Within r²SCAN+U, VNb<sub>4</sub>MgO<sub>12</sub> (P1) is found to have a distance to the next valence band of its spin of 0.01 eV.
Within r²SCAN, RuAcCa<sub>2</sub>O<sub>6</sub> (Pc) is found to have a distance to the next valence band of its spin of 0.00 eV.
Ge<sub>2</sub>VF<sub>8</sub> (P-1) was studied in r²SCAN+U+rVV10, where its distance to the next valence band of its spin equals 0.16 eV.
Within r²SCAN+U, MoScBa<sub>2</sub>O<sub>6</sub> (I4/mmm) is found to have a distance to the next valence band of its spin of 0.18 eV.
Within r²SCAN+U, Ba<sub>4</sub>Mn<sub>3</sub>CmO<sub>12</sub> (C2/m) is found to have a distance to the next valence band of its spin of 0.13 eV.
PuSrKBr<sub>6</sub> (P-31c) was studied in r²SCAN+rVV10, where its distance to the next valence band of its spin equals 0.00 eV and its distance to the valence top of the other spin equals 1.77 eV.
MnPS<sub>3</sub> (manganese phosphorus trisulfide) (P2<sub>1</sub>/c) was studied in r²SCAN, where its distance to the next valence band of its spin equals 0.00 eV.
WLuO<sub>4</sub> (P2/c) was studied in r²SCAN+U, where its distance to the next valence band of its spin equals 2.59 eV.
Pd<sub>2</sub>RbF<sub>5</sub> (Imma) was studied in r²SCAN, where its distance to the next valence band of its spin equals 0.59 eV.
OsGdRa<sub>2</sub>O<sub>6</sub> (Fm-3m) was studied in r²SCAN, where its distance to the next valence band of its spin equals 0.27 eV.
Within r²SCAN+rVV10, C<sub>14</sub>H<sub>8</sub>Mn<sub>2</sub>N<sub>12</sub>W (P-1) is found to have a distance to the next valence band of its spin of 0.02 eV.
Ba2CrO4 (P21/c) was studied in r²SCAN+U, where its distance to the next valence band of its spin equals 0.00 eV.
RuMgCsCl<sub>6</sub> (P312) was studied in r²SCAN+rVV10, where its distance to the next valence band of its spin equals 0.00 eV.
Within r²SCAN+rVV10, TiAt<sub>2</sub> (P-3m1) is found to have a distance to the next valence band of its spin of 0.01 eV.
Mn<sub>4</sub>OF<sub>6</sub> (P6<sub>3</sub>mc) was studied in r²SCAN+U, where its distance to the next valence band of its spin equals 0.06 eV.
Within r²SCAN+rVV10, Cs<sub>2</sub>LiCmAt<sub>6</sub> (Fm-3m) is found to have a distance to the next valence band of its spin of 0.00 eV.
Within r²SCAN+U+rVV10, RbCdVBr6 (C2) is found to have a distance to the next valence band of its spin of 0.03 eV.
Cr<sub>3</sub>CoLi<sub>3</sub>O<sub>8</sub> (R-3m) was studied in r²SCAN+U, where its distance to the next valence band of its spin equals 0.07 eV.
ThMnBr<sub>6</sub> (P-31m) was studied in r²SCAN+U+rVV10, where its distance to the next valence band of its spin equals 0.00 eV.
MnCaO<sub>2</sub> (Pmmn) was studied in r²SCAN+U, where its distance to the next valence band of its spin equals 0.00 eV.
CrCsP<sub>2</sub>Se<sub>6</sub>S (C2) was studied in r²SCAN+rVV10, where its distance to the next valence band of its spin equals 0.07 eV.
NpOBr (R-3m) was studied in r²SCAN+rVV10, where its distance to the next valence band of its spin equals 0.01 eV.
Within r²SCAN+rVV10, NpNa<sub>2</sub>KCl<sub>6</sub> (R3) is found to have a distance to the next valence band of its spin of 0.11 eV and a distance to the valence top of the other spin of 2.82 eV.
Within r²SCAN+U+rVV10, NiK<sub>2</sub>Cl<sub>4</sub> (I4/mmm) is found to have a distance to the next valence band of its spin of 0.00 eV.
Within r²SCAN+U, PbCoSe<sub>2</sub>O<sub>6</sub> (Pna2<sub>1</sub>) is found to have a distance to the next valence band of its spin of 0.10 eV.
BiCrO<sub>3</sub> (bismuth chromite) (R-3c) was studied in r²SCAN+U, where its distance to the next valence band of its spin equals 0.28 eV.
MnPbKBr<sub>5</sub> (C2/c) was studied in r²SCAN+U+rVV10, where its distance to the next valence band of its spin equals 0.20 eV.
RbCrSnCl₆ (P312, No. 149) was studied in r²SCAN+U+rVV10, where its distance to the next valence band of its spin equals 0.06 eV.
HfFeNaS<sub>3</sub> (P-1) was studied in r²SCAN, where its distance to the next valence band of its spin equals 0.19 eV.
RbLi2OsCl8 (P-1) was studied in r²SCAN+rVV10, where its distance to the next valence band of its spin equals 0.00 eV.
NiAg<sub>2</sub>Cl<sub>4</sub> (Cmmm) was studied in r²SCAN+U, where its distance to the next valence band of its spin equals 0.01 eV.
Within r²SCAN+U, MgV<sub>2</sub>O<sub>10</sub>P<sub>2</sub> (C2/m) is found to have a distance to the next valence band of its spin of 0.17 eV.